First-principles data

Sr₄AsBiO [#107]
functional: DFT (PBEsol)
remark: doubtful
static ε_r: 22.2

In₄Al₃P₆As [#8], using the In₄Al₃P₆Sb cell parameters
functional: r2SCAN meta-GGA
static ε_r: 11.8